According to optB88-vdW, LiAgAlGaS<sub>4</sub> (I-4) has an electron effective mass of 0.28 m_e.
According to DFT (LDA), Ta<sub>2</sub>NbWS<sub>8</sub> (Pmm2) has a density of states within about 0.4 eV of the Fermi level of 0.554 states/eV per atom.
At the DFT-HSE06 level, a neutral tellurium monovacancy in Cs<sub>2</sub>TeCl<sub>4</sub>I<sub>2</sub> (I4/mmm) (supercell of 36 atoms) shows a theoretical widest gap near the Fermi level of 1.554 eV, a theoretical gap between filled and empty levels of 1.554 eV, a net spin moment of the cell of 4 μB and a largest spin moment on one atom of 0.783 μB.
According to DFT (LDA), a neutral gallium monovacancy (site 2 of 2) in BaGa<sub>4</sub>O<sub>7</sub> (C2/c) (24-atom host supercell, chemical potentials taken from the elemental phases) (remark: doubtful: it includes the strain energy of another functional's geometry) has a formation energy of 10.98 eV.
Experiment gives bulk VN (NaCl type, Fm-3m) a band gap of 0 eV (a metal, no gap). At the MVS level, the (110) surface of VN (I41md) (4.7 Å film) shows a theoretical band gap of 0.17 eV.
At the DFT-PBEsol level, the (100) surface of Hf2Al (I4/mcm) (6.8 Å film) shows a surface energy of 2.11 J/m2.
At the DFT-PBEsol level, a neutral carbon monovacancy in Ti<sub>3</sub>C<sub>2</sub>As (P6<sub>3</sub>/mmc) (48-atom host supercell, chemical potentials taken from the elemental phases) shows a formation energy of 2.14 eV.
At the r2SCAN+SOC level, a neutral Si vacancy (site 4 of 5) in Zr2Ti6Si7Ge (Cm) (32-atom cell) shows a density of states within about 0.4 eV of the Fermi level of 0.488 states/eV per atom.
At the HISS level, NaInSi<sub>2</sub>O<sub>6</sub> clinopyroxene shows a theoretical band gap of 6.71 eV.
At the DFT-r2SCAN level, the (010) surface of Cs2ZnSi (Cmcm) (7.8 Å film) shows a surface energy of 0.28 J/m2.
At the r2SCAN+SOC level, Pd<sub>16</sub>TaIn<sub>15</sub> (Fm-3m) shows a density of states within about 0.4 eV of the Fermi level of 0.404 states/eV per atom.
According to DFT-r2SCAN, aluminum at the tin position in Sr<sub>2</sub>CaSnTe<sub>4</sub> (P2/m) (site fraction 1/4) has a lattice constant a of 8.003 Å, a lattice constant b of 4.608 Å, a lattice constant c of 8.010 Å, a mean distance from the doped site to its 6 nearest neighbours of 3.090 Å and a change in volume per atom of -1.286 %.